Computed values

thermal ALD of Rh on Rh(111) from RhF6, then HCHO (doses: 10 Pa for 2 s then 100 Pa for 10 s, with 5 s purges) was studied in a mean-field microkinetic model on r²SCAN+rVV10//rev-vdW-DF2 (worse than guessing on published processes) (remark: this model missed its lab check; saturation is unsure, as dense layers rebuild the surface; the slab's lower magnetic state isn't used; no growth of Rh; that may be false, as this functional puts deposition too far uphill; a gap in growth may be false, as a full layer can jam in the model), where its net Rh GPC at 300 °C equals 0.00 atoms/nm².